Calculated properties

compound, space group, system, method, remark, result, observed
beta-SiC, -, "Ta substituting for Si, charge +1, no free-carrier scattering, 1e20 defects/cm³", PBEsol (partly with r²SCAN force constants) + T-matrix and Boltzmann transport, "the same calculation in r2SCAN missed its lab check on dopants that give free carriers; the defect's scattering is probably a little low; from a small supercell, whose images affect the defect strongly", loss of lattice thermal conductivity (LTC) at room temperature 68 %; excess thermal resistivity at room temperature 4.5 m K/kW, -
diamond cubic Si, Fd-3m, "Bi substitutional, in its lowest form at each charge", hybrid DFT (HSE06), -, "(+/0) donor level above the valence band 1.12 eV; d(E_T − E_V)/dp, +1/0 level -13 meV/GPa; linear pressure coefficient of E_CBM − ε(+1/0) -5 meV/GPa", "Si (diamond, Fd-3m): defect level below the conduction band 0.069 eV (for Bi, 300 K, donor)"
Zr, P63/mmc, substitutional Sc solute on the Zr site at the (0001) deformation fault (I2), PBEsol on r²SCAN geometries, not checked against measurements, "segregation energy at the site closest to the fault plane (negative = bound) 0.097 eV; E_seg at the most stable site near the fault, negative for binding 0.020 eV", -
Zr on Ti's site in amorphous TiN, -, mean over sites, PBEsol on r²SCAN geometries, not checked against measurements; a learned potential made the glass; sites were chosen for an easy hop of the host's atom, "energy gained on bringing a Ti vacancy from far away to a neighbouring site 0.14 eV; E_m into a neighbouring V_Ti 1.61 eV; E_a(vacancy hop) − E_a(Ti self-hop), from barrier difference minus vacancy binding 0.04 eV", -
interstitial O2 in amorphous In-Zn-O (In:Zn = 1:2), -, "at a site beside a void where it rests at charge -1 as a superoxide ion, with O bonded to Zn at 2.08 Å, Zn at 2.15 Å, Zn at 2.49 Å, and O bonded to In at 2.22 Å, In at 2.47 Å, Fermi level at the conduction band minimum, against O2 gas", HISS, "a learned potential made the glass; not checked against measurements, and a related check on crystals missed; without dispersion; one site in one model; includes a lasting rearrangement of the glass", formation energy at charge -1 0.24 eV, -
amorphous InGaZnO4 of low density (5.24 g/cm³), -, "Zn atom (bonded to 3 O; 2.88 Å from the defect) at interstitial H (charge +1; as a hydroxyl; nearest metals Ga at 2.4 Å, Zn at 2.7 Å, Zn at 2.9 Å, Zn at 2.9 Å and Ga at 3.1 Å)", DFT (r2SCAN), such values missed their lab check; a learned potential made the glass, C_Q(⁶⁷Zn) 46.4 MHz; η (EFG) 0.64, -
theta-Al2O3, -, "Al monovacancy, charge -1, spin 1, on the Al site with 4 O at a mean 1.77 Å, about C2h symmetry, nucleus: Al with 4 O at 1.75 to 1.80 Å, 4.33 Å from the atom with the most spin, mean of 4 alike", r²SCAN on HSE06 geometries, -, ²⁷Al nuclear quadrupole coupling constant (NQCC) 5.36 MHz; integrated spin magnetization in the atom's Voronoi volume 0.000 electrons, -
BHBr* → BH* + Br* on W(110), -, -, optB88-vdW//rev-vdW-DF2, not checked against measurements, "energy change of the surface reaction, each species adsorbed on its own -0.93 eV", -